According to r²SCAN ΔSCF on r²SCAN+rVV10 geometries, an O atom (in a molecule with no bond to the surface; bonded to C; accepting 2 H bonds from O) of intact adsorbed HCOOH on amorphous SiO2 bearing 4.1 OH groups per square nanometer (0.69 nm⁻² coverage) (remark: its lab check passed, but had no case like this; one small patch, and a learned potential made the glass; the surface is metastable, as it has a lower form) has a BE(O 1s) relative to E_vac of the surface prior to adsorption (single-line experimental calibration) of 538.80 eV, an O 1s CLS relative to the substrate component of 0.60 eV, an initial-state O 1s chemical shift referenced to the substrate signal of 0.29 eV and an O 1s XPS shift due to final-state effects, measured from the substrate's own peak of 0.31 eV.

According to ωB97M-V//r²SCAN+rVV10, the reaction MeSO3H → O3SMe* + H* (by O-H scission, opening one of the surface's Si-N bonds; MeSO3H = methanesulfonic acid) on amorphous Si3N4 film surface with NH2 and NH site densities of 4.3 and 4.3 nm⁻², respectively (lateral cell area: 1.16 nm²) (remark: not checked against measurements; its edge-sharing tetrahedra may be unusually reactive; one patch of a glass that a learned potential made; the slab has a lower form) has an energy change of reaction from isolated reactants to adsorbed products of -1.38 eV.

According to ωB97X-D3(BJ), gaseous Ir(OH)⁻ (quartet, anion of: hydroxoiridium) (remark: a ground state's spin is unsure) has a Hirshfeld charge q(Ir) of -0.62 e, a sum of Hirshfeld atomic charges over the OH ligand of -0.38 e, a Hirshfeld ρ_s(Ir) of 2.78 and a Hirshfeld spin population on the hydroxo ligand of 0.22.

According to r²SCAN-D4//ωB97X-D3(BJ), the reaction RuOCl4(g) + e⁻ → RuCl4(g) + O⁻(g) (remark: not checked against measurements; a ground state's spin is unsure) has a thermodynamic threshold (T = 0 K) of 2.15 eV.